Computed values

SnIn2Ba5 [I4/mcm, #140]
functional: r²SCAN+rVV10
net moment: 0.21 μB/atom

CaBeC2O6 [I-42d, #122]
functional: HSE06
net moment: 0.00 μB/atom

GaRbF4 [I41/a, #88]
functional: r2SCAN
net moment: 0.00 μB/atom

Cd2YAs [P4/mmm, #123]
functional: r2SCAN
net moment: 0.00 μB/atom

TaTiB4 [Pmma, #51]
functional: r2SCAN
net moment: 0.00 μB/atom

CaAgSn2Te4 [P4/mmm]
functional: r²SCAN+rVV10
net moment: 0.00 μB/atom

Sc3MgN3 [Pm-3m, #221]
functional: PBE
net moment: 0.00 μB/atom

ZrAsH [P63/mmc, #194]
functional: PBE
net moment: 0.00 μB/atom

ScNiTe [Pnma, #62]
functional: r2SCAN
net moment: 0.00 μB/atom

Ti4K3F18 [R3, #146]
functional: r2SCAN
remark: the magnetic order is undecided
net moment: 0.04 μB/atom

Ru4Cs3P5 [C2/m, #12]
functional: r²SCAN+rVV10
net moment: 0.00 μB/atom

La3Sb2As [P-3m1]
functional: r2SCAN
net moment: 0.00 μB/atom

NdLi2Te2 [P-3m1, #164]
functional: r2SCAN
remark: 4f moments left out
net moment: 0.00 μB/atom

Co3Sb4O6F6 [I-43m, #217]
functional: PBE
net moment: 0.00 μB/atom

CuBiS2 [R-3m, #166]
functional: r²SCAN+rVV10
net moment: 0.00 μB/atom

VSBr [Pmmn, #59]
functional: r2SCAN
remark: the magnetic order is undecided
net moment: 0.67 μB/atom